Computed values

With DFT-HSE06, we obtain for CuRb4CsSb2 (space group R-3m) a calculated VBM–CBM gap of 1.5 eV.

With DFT-HSE06, we obtain for Np2CoKS4 (space group Cmcm) a calculated VBM–CBM gap of 1.2 eV.